DFT results

Within HSE06 on r2SCAN geometries, a Ga atom (bonded to 4 O; 2.08 Å from the defect) at an O vacancy (charge +2; the missing O was bonded to 1 In and 2 Ga; nearest metals Ga at 2.0 Å, Ga at 2.1 Å, In at 2.2 Å, Ga at 3.2 Å and In at 3.2 Å) in non-crystalline In-Ga oxide of metal composition In:Ga = 3:1 (remark: such values missed their lab check; a learned potential made the glass) is found to have a ⁷¹Ga NMR quadrupolar coupling parameter C_Q of -17.2 MHz.

the gas-phase ion-pair formation e⁻ + GaCl(OMe) → GaCl⁻ + OCH3⁺ (rearranged) + e⁻ was studied in ωB97M-V//ωB97X-D3(BJ) (remark: not checked against measurements), where its thermodynamic energy threshold E_thr at 0 K equals 8.36 eV.

Within ωB97M-V//ωB97X-D3(BJ), the BiH + H channel of gas-phase BiH2 dissociation (remark: not checked against measurements) is found to have a dissociation energy at 0 K of 2.17 eV.

Within LAK on r2SCAN geometries, an H atom (neighbours Zn at 1.72 Å (which has 3 O), Zn at 1.72 Å (4 O); nearest O at 2.55 and 2.61 Å) at an O vacancy holding two H (charge 0; as two H on metals; the missing O was bonded to 1 Ga and 3 Zn; nearest metals Zn at 1.7 Å, Zn at 1.9 Å, Zn at 2.5 Å, Ga at 3.1 Å and In at 3.4 Å) in InGaZnO4 (amorphous) (remark: such values missed their lab check, which had only other elements; a learned potential made the glass; the sign means little, as η is near 1) is found to have a ²H quadrupole coupling constant C_Q of -0.033 MHz and a ηQ of 0.99.

The reaction O-[C4H12NSi]* + Hf(NMe2)4 → O-Hf(NMe2)3* + [C4H12NSi]NMe2 (Hf(NMe2)4 = tetrakis(dimethylamido)hafnium) at a full inhibitor layer of bis(dimethylamino)dimethylsilane (bound by SiMe2(NMe2)2 + H* → SiC4H12N* + C2H7N; 0.7 per nm²) on methylated a-SiO2 slab modeling SiOCH, bearing 2.8 Si-CH3 groups and 1.4 OH groups per nm² (1.45 nm² supercell) was studied in r2SCAN+rVV10 (remark: one patch of a glass that a learned potential made; the slab may have a lower form), where its Bader partial charge on the reacting O atom in the transition-state structure equals -1.67 e, its Bader partial charge on the reacting Si atom in the transition-state structure equals 3.05 e, its Bader partial charge on the reacting Hf atom in the transition-state structure equals 2.43 e and its Bader partial charge on the reacting N atom in the transition-state structure equals -1.28 e.

the polar Pca2₁ phase of Hf0.5Zr0.5O2 with 18.8 cat.% Er and compensating vacancies on 4.69% of O sites (fully relaxed, single Hf13Zr13Er6O61 SQS) was studied in GGA-PBEsol (remark: not checked against measurements; a more distorted form of the stress-free polar phase is lower), where its polycrystalline bulk modulus in the Hill approximation equals 199 GPa and its arithmetic mean of the Voigt and Reuss shear moduli equals 85 GPa.

Within ωB97M-V//ωB97X-D3(BJ), the gas-phase dissociation InCl2(NHtBu)⁺ → InCl(NHtBu)⁺ + Cl (remark: not checked against measurements; the ion is at best metastable) is found to have a ΔE of dissociation at 0 K of 2.51 eV.

The Fe_C defect in 4H-carborundum (P6_3mc, hexagonal) (4H structure, k-site C replaced by Fe, charge-neutral, relaxed to an off-site interstitial-plus-vacancy-type configuration, average over all directions) was studied in HSE06 (partly with r2SCAN force constants) + T-matrix and Boltzmann transport (remark: the same calculation in r2SCAN missed its lab check; from a small supercell, whose images affect the defect strongly), where its n_defect for a 10% reduction in κL at 300 K equals 1.7e+18 cm^-3 and its n_defect for a 50% reduction in κL at 300 K equals 3.4e+19 cm^-3.